DFT results

At the r2SCAN+rVV10 level, N-for-Se substitution in suspended single-layer GeSe with puckered (phosphorene-like) structure shows a preferred charge state when the Fermi level lies at the middle of the band gap of -1 e.
At the rev-vdW-DF2 level, N vacancy filled by CO in a freestanding h-BN monolayer shows a preferred charge state when the Fermi level lies at the middle of the band gap of 0.00 e.